DFT results

Formula & Space group & Case & Theory & Remark & Result \\
\hline
InGa5Al2N8 & C222, no. 21 & substitutional O impurity at the N site (next to 1 Al, 2 Ga and 1 In), site fraction 1/16 & DFT-LDA & doubtful: it includes the strain energy of another functional's geometry & substitution energy -0.73 eV \\
AuAg4Al & Cmmm & (100) surface, 7.8 Å film & EAM (force field) & - & surface energy 1.00 J/m2 \\
Hg3SSeTe & Imm2, no. 44 & substitutional As impurity at the S site, site fraction 1/5 & GGA-PBEsol & - & calculated gap between filled and empty levels 0.000 eV \\
Bi2O2Se (bismuth oxyselenide) & C2/c, no. 15 & (001) surface plane, film 5.7 angstroms in thickness & GGA-PBEsol & - & calculated band gap 1.68 eV \\
Pt5SSe8Te & P3m1, no. 156 & neutral S-on-Pt antisite defect (site 1 of 5), 45-atom simulation cell, with respect to the elemental phases & r2SCAN+D3(BJ) & - & formation energy 2.24 eV \\
In2Se & P-3m1 & (11-20) surface, 8.1 Å film & r²SCAN & - & surface energy 0.24 J/m2 \\
V8Ga4BC3 & R3m, no. 160 & - & SevenNet-l3i5 (machine-learned potential) & - & formation energy -0.47 eV/atom \\
TiNiSnS3 & - & substitutional As impurity at the Sn site in a sheet, site fraction 1/6 & r2SCAN+rVV10 & doubtful & work function 4.70 eV \\
FeGaGe & Fddd, no. 70 & substitutional Si impurity at the Ge site, site fraction 1/12 & GGA-PBEsol & - & substitution energy -0.25 eV \\
Ba4Ca5 & I4/mmm, no. 139 & - & GGA-PBEsol & - & density of states within about 0.4 eV of the Fermi level 1.523 states/eV per atom \\
Ta3V7Ge6 & P-62m, no. 189 & substitutional C impurity at the Ge site (next to 2 Ge, 2 Ta and 7 V), site fraction 1/12 & r²SCAN & - & lattice constant a 7.330 Å; lattice constant c 4.931 Å; mean distance from the doped site to its 11 nearest neighbours 2.538 Å; change in volume per atom -2.143 % \\
Nb2Pt2S6TeSe & Cm, no. 8 & - & r2SCAN+D3(BJ) & - & bulk modulus 51 GPa \\